Simulation summary

1. ReS4W, atomically thin sheet, uniaxial strain of +2% in the sheet plane, transverse to the shortest primitive vector, no Poisson relaxation: LDA density of states N(E) averaged over approximately EF ± 0.2 eV 0.450 states/eV per atom, strain energy 2.889 meV per atom, uniaxial stress (tension positive) 1.997 N/m
2. Al2As2BSb (space group Cm): HSE06@PBE (remark: doubtful: the step to a band edge, which was taken from another method's bands, may not hold here) computed lowest direct band-gap energy E_dir 0.799 eV